## Ga dangling bond (backed by three As) with added F near the interface of Al2O3 on In0.5Ga0.5As(110), d = 0.8 Å from interface 2 into In0.5Ga0.5As, lower In0.5Ga0.5As(110)/Al2O3 interface
HISS results
remark: one site in one model; the site was built around H, so may be tight; a lower structure may be missing; a nearby site is lower; a lower state of another sort isn't counted; not checked against measurements
dissociation energy for release of a free F atom, defect charge q = 0 in both initial and final states: 5.38 eV
binding energy relative to an isolated F atom (positive if bound) with the Fermi level at the valence band maximum of In0.5Ga0.5As: 3.95 eV
binding energy with respect to free atomic fluorine for a mid-gap Fermi level in In0.5Ga0.5As (positive means favourable): 4.37 eV
binding energy with respect to free atomic fluorine for a Fermi level at the In0.5Ga0.5As conduction-band edge (positive means favourable): 4.79 eV

## ZrO2 (space group Pca21), interstitial Cr
r2SCAN results
remark: this charge state isn't settled
nearest-neighbor Cr-O distance (charge state 0): 1.95 Å